V-Pd compound V₂Pd₁₃ (space group P1̄)
functional: r²SCAN
bulk modulus K: 182 GPa

bismuth chromium selenide BiCrSe₂ (space group R3̄m)
functional: r2SCAN+rVV10
bulk modulus K: 68 GPa

Y-Mg-Sn compound Y₂MgSn₂ (space group P4/mbm)
functional: r²SCAN
bulk modulus K: 66 GPa

Sr2CaSnS4 (space group P2/m)
functional: r2SCAN+rVV10
bulk modulus K: 58 GPa